Calculated properties

When ScNpO4 [Cmmm] is calculated with r2SCAN+U, the ΔHf is -3.49 eV/atom.

We ran r2SCAN on the 99Ru Mössbauer resonance in monoclinic Nb3VRu [#12] and found that its Ru isomer shift relative to Ru metal is 0.04 mm/s, its electric quadrupole interaction parameter eQV_zz for ruthenium is 0.29 mm/s, its zz component of the Ru electric-field-gradient tensor in its principal axis system is 3.81 ×10²¹ V/m² and its asymmetry parameter of the electric field gradient at Ru is 0.67.